Calculated properties

- CLu2Sb (space group No. 194): r²SCAN K_0 98 GPa
- monoclinic indium digermanate: r²SCAN K_0 150 GPa
- B4N3Ti5 (space group No. 164): PBE K_0 263 GPa
- BNbRu3 (space group No. 221), non-spin-polarized: r²SCAN K_0 284 GPa
- BeMnAl2O6 (space group P21): r²SCAN+U K_0 232 GPa
- lutetium monosilicide (space group No. 63): r²SCAN K_0 102 GPa
- BHLaOs (space group No. 129): r²SCAN K_0 95 GPa
- PbB2O3F2 (space group P-3): r²SCAN+rVV10 K_0 70 GPa
- PtSn4 (space group Ccce): PBE K_0 60 GPa
- Co3Hf2Nb (space group No. 164): r²SCAN K_0 166 GPa
- Ag2EuSb2Yb (space group No. 156): r²SCAN K_0 52 GPa
- zircon-type tantalum orthoborate: PBE K_0 270 GPa
- BaNa2Sn (space group No. 225): r²SCAN K_0 24 GPa
- Al3CoMn6 (space group No. 166): r²SCAN K_0 90 GPa
- Ba4Fe2I5S4 (space group No. 87): r²SCAN+rVV10 K_0 31 GPa
- B2Be3Si (space group No. 224): PBE K_0 162 GPa